Computed values

Crystal  Space group  System  Theory  Remark  Result
quartz (SiO2)  P3221, #154  Au substitutional on Si (Au_Si), charge +1, spin 1, about C1 symmetry, nucleus: O with 2 Si at 1.60 to 1.63 Å, 4.17 Å from the atom with the most spin  r2SCAN on HSE06 geometries  in a test radical the isotropic part was over 25% off the all-electron value  ¹⁷O A_iso -2.17 MHz; anisotropic ¹⁷O hyperfine coupling constant b (A∥ = a + 2b) -4.83 MHz
ZrSiO4  I41/amd  vacancy of Si, charge -3, spin 1/2, about Cs symmetry, nucleus: O with 2 Zr at 2.06 to 2.15 Å and 1 O at 2.23 Å, with the most spin  r2SCAN on HSE06 geometries  this charge is never the stable one; in a test radical the isotropic part was over 25% off the all-electron value  ¹⁷O A_iso -114 MHz; anisotropic ¹⁷O hyperfine coupling constant b (A∥ = a + 2b) -127 MHz
m-HfO2  -  P substitutional on Hf (P_Hf), charge 0, spin 1/2, about C1 symmetry, nucleus: O with 1 P at 1.57 Å and 2 Hf at 2.21 to 2.29 Å, 1.57 Å from the atom with the most spin  DD-PBE0 on HSE06 geometries  this charge is never the stable one  ¹⁷O A_iso -46.3 MHz; anisotropic ¹⁷O hyperfine coupling constant b (A∥ = a + 2b) -15.1 MHz; e²qQ/h for ¹⁷O -6.01 MHz; Voronoi spin population of the atom 0.082 electrons
bixbyite Y2O3  -  interstitial H (H_i), charge 0, spin 1/2, about C3 symmetry, nucleus: O with 4 Y at 2.26 to 2.32 Å and 1 H at 2.44 Å, 2.44 Å from the atom with the most spin, mean of 3 alike  DD-PBE0 on HSE06 geometries  this charge is never the stable one  ¹⁷O A_iso -19.4 MHz; anisotropic ¹⁷O hyperfine coupling constant b (A∥ = a + 2b) -12.1 MHz; e²qQ/h for ¹⁷O -1.08 MHz; Voronoi spin population of the atom 0.069 electrons
InGaZnO4  P2/m, #10  F–Mg complex (F_i–Mg_Zn), Ga and Zn ordered in rows, charge 0, spin 1/2, about C1 symmetry, nucleus: O with 1 Ga at 1.81 Å, 1 Zn at 2.08 Å and 1 Mg at 2.18 Å, with the most spin  DD-PBE0 on HSE06 geometries  a lower, rearranged state exists  ¹⁷O A_iso -43.5 MHz; anisotropic ¹⁷O hyperfine coupling constant b (A∥ = a + 2b) -101 MHz; e²qQ/h for ¹⁷O -9.90 MHz; Voronoi spin population of the atom 0.632 electrons
β-Ga2O3  -  O–O complex (O_i–O_i), charge +1, spin 1/2, about C1 symmetry, nucleus: O with 1 O at 1.31 Å and 1 Ga at 2.02 Å, part of the defect and with the most spin  DD-PBE0 on HSE06 geometries  this charge is never the stable one  ¹⁷O A_iso -48.8 MHz; anisotropic ¹⁷O hyperfine coupling constant b (A∥ = a + 2b) -95.9 MHz; e²qQ/h for ¹⁷O 15.2 MHz; Voronoi spin population of the atom 0.533 electrons
4H-SiC  -  O–vacancy complex (O_i–Vac_Si), 4H polytype, charge -1, spin 1/2, on the hexagonal site of Si, about Cs symmetry, nucleus: O with 2 C at 1.51 Å, part of the defect, 2.38 Å from the atom with the most spin  r2SCAN on HSE06 geometries  in a test radical the isotropic part was over 25% off the all-electron value  ¹⁷O A_iso -92.8 MHz; anisotropic ¹⁷O hyperfine coupling constant b (A∥ = a + 2b) -5.70 MHz
baddeleyite (ZrO2)  -  Zr interstitial (Zr_i), charge +1, spin 1/2, about C1 symmetry, nucleus: O with 4 Zr at 2.13 to 2.26 Å, 4.7 Å from the atom with the most spin  HSE06 hybrid DFT  -  ¹⁷O A_iso -5.55 MHz; anisotropic ¹⁷O hyperfine coupling constant b (A∥ = a + 2b) -2.29 MHz; e²qQ/h for ¹⁷O -0.61 MHz; quadrupolar asymmetry parameter ηQ 0.81; Voronoi spin population of the atom 0.017 electrons; s-orbital spin population in the atom's PAW sphere 0.001 electrons
ordered Hf0.5Zr0.5O2  Pc, #7  interstitial N (N_i), polar orthorhombic phase, Hf and Zr in alternate (001) planes, charge +2, spin 1/2, about C1 symmetry, nucleus: O with 1 N at 1.37 Å, 2 Hf at 2.25 to 2.27 Å and 1 Zr at 2.54 Å, 1.37 Å from the atom with the most spin  HSE06 hybrid DFT  -  ¹⁷O A_iso -18.3 MHz; anisotropic ¹⁷O hyperfine coupling constant b (A∥ = a + 2b) -20.2 MHz; e²qQ/h for ¹⁷O -12.5 MHz; quadrupolar asymmetry parameter ηQ 0.28; Voronoi spin population of the atom 0.104 electrons; s-orbital spin population in the atom's PAW sphere 0.002 electrons
anatase TiO2  I41/amd  Sn on Ti's site, charge +1, spin 1/2, about C2v symmetry, nucleus: O with 2 Ti at 2.13 Å and 1 Sn at 2.19 Å, with the most spin  PBEsol on HSE06 geometries  -  ¹⁷O A_iso -23.5 MHz; anisotropic ¹⁷O hyperfine coupling constant b (A∥ = a + 2b) -91.3 MHz; e²qQ/h for ¹⁷O -7.96 MHz; Voronoi spin population of the atom 0.630 electrons
bixbyite In2O3  -  Fe substitutional on In (Fe_In), charge +1, spin 2, on the In site with 6 O at a mean 2.19 Å, about C2 symmetry, nucleus: O with 3 In at 2.14 to 2.22 Å and 1 Fe at 2.15 Å, 2.15 Å from the atom with the most spin, mean of 2 alike  HSE06 hybrid DFT  -  ¹⁷O A_iso -15.0 MHz; anisotropic ¹⁷O hyperfine coupling constant b (A∥ = a + 2b) -4.87 MHz; e²qQ/h for ¹⁷O 2.05 MHz; quadrupolar asymmetry parameter ηQ 0.47; Voronoi spin population of the atom 0.128 electrons; s-orbital spin population in the atom's PAW sphere 0.008 electrons
zircon-type HfSiO4  -  vacancy–vacancy complex (Vac_Si–Vac_O), charge -3, spin 1/2, about Cs symmetry, nucleus: O with 1 Si at 1.63 Å and 2 Hf at 2.19 Å, 2.19 Å from the atom with the most spin  r2SCAN on HSE06 geometries  in a test radical the isotropic part was over 25% off the all-electron value  ¹⁷O A_iso -20.0 MHz; anisotropic ¹⁷O hyperfine coupling constant b (A∥ = a + 2b) -2.17 MHz